Q: What does PET-OMAD-S (machine-learned potential) give for the neutral Te vacancy (VTe) (next to 2 Cd and 2 Hg) in Cd2HgSeTe2 [Cm, monoclinic] (36-atom cell, from the pure elements)?
A: The defect formation energy is 1.67 eV.

Q: What does PET-OMat-S (machine-learned potential) give for GaAl4P4As [Imm2, orthorhombic]?
A: The cell volume per atom is 21.4 Å³ per atom.

Q: What does PET-MAD-S 1.6+D3(BJ) (machine-learned potential) give for Te substituting for Se (TeSe) (site 2 of 3) in Cd2Zn4S3Se3 [Pmm2, orthorhombic] (1 in 6)?
A: The energy of substitution is 0.72 eV.

Q: What does r2SCAN give for the neutral Au vacancy (VAu) in Ba8Au2AgP [P2/m, monoclinic] (24-atom cell)?
A: The N(E) within ~0.4 eV of EF is 0.930 states/eV per atom.

Q: What does PET-OMat-S (machine-learned potential) give for RhCuNi2Pd2 [I4mm, tetragonal]?
A: The incompressibility is 172 GPa.

Q: What does r2SCANh give for S substituting for O (SO) in Ba2OsBiO6 [R-3, rhombohedral] (1 in 18) (remark: not the ground state)?
A: The calculated largest eigenvalue gap in the neighborhood of the Fermi level is 1.816 eV, the calculated HOMO-LUMO energy gap ΔEHL is 1.816 eV, the cell spin magnetic moment is 9 Bohr magnetons and the maximum spin magnetic moment on a single atom is 1.644 Bohr magnetons.

Task: estimate the r2SCAN result for PtPd2Ni4(11-20) [R3m, rhombohedral] (4.0 Å film).
Answer: net magnetization 0.73 Bohr magnetons per atom

Task: estimate the HSE06 result for Ba4AgIn [P4/mmm, tetragonal].
Answer: N(E) within ~0.4 eV of EF 0.922 states/eV per atom

Task: estimate the r2SCAN+rVV10 result for RhNiAl2 [P4/mmm].
Answer: N(E) within ~0.4 eV of EF 0.473 states/eV per atom

Task: estimate the PBEsol result for Sn3Ge3Si2C4 [P1].
Answer: enthalpy of formation 0.53 eV atom⁻¹

Q: What does vdW-DF-C09 give for vanadium substituting for Hf (next to 2 S and 4 Se) in a sheet of Hf2Zr3S7Se3 (1 in 4)?
A: The electron affinity is 5.78 eV.

Q: What does r2SCAN+rVV10 give for the (100) surface of Co8Al [I4/mmm] (11.1 Å film)?
A: The net magnetization is 1.57 Bohr magnetons per atom.

Q: What does r2SCAN give for strontium metatantalate(11-20) [P-31m, trigonal] (5.3 Å film)?
A: The surface energy γ is 0.84 J m-2.

Q: What does vdW-DF3-opt1 give for Ba2SrPd9 [C2/m, monoclinic] (remark: doubtful: the average over energy may be far from the value at the Fermi level itself, and can even change the other way)?
A: The N(E) within ~0.4 eV of EF is 0.685 states/eV per atom.

Task: estimate the r2SCAN result for the (11-20) surface of CsAcTe2 [R-3m] (7.2 Å film).
Answer: ionisation energy 3.99 eV

Q: What does SOGGA give for the neutral Te vacancy (VTe) (site 3 of 8) in HfZr2PtTe8 [P3m1, trigonal] (36-atom cell)?
A: The N(E) within ~0.4 eV of EF is 0.419 states/eV per atom.